Calculated properties

a regular As-As bond with added S near the interface of Al2O3 on As-terminated In0.5Ga0.5As(001), 1.2 Å into the In0.5Ga0.5As from interface 1, the upper As-terminated (001) face of In0.5Ga0.5As against Al2O3
functional: r²SCAN
remark: one site in one model; shallow levels aren't counted; the passivant doesn't stay bonded at the defect; includes a wider rearrangement of the stack
stable charge with the Fermi level at the VBM of In0.5Ga0.5As: 1 e
stable charge with the Fermi level at the CBM of In0.5Ga0.5As: 0.00 e

an In vacancy near the interface of pseudomorphic In0.5Ga0.5As on InP(001), 6.7 Å into the InP from interface 1, at a site bonded to 4 P
functional: TASK
remark: one site in one model; shallow levels aren't counted; the defect moves or rebonds away from this site
stable charge with the Fermi level at the VBM of In0.5Ga0.5As: 1 e
stable charge with the Fermi level at the CBM of In0.5Ga0.5As: -3 e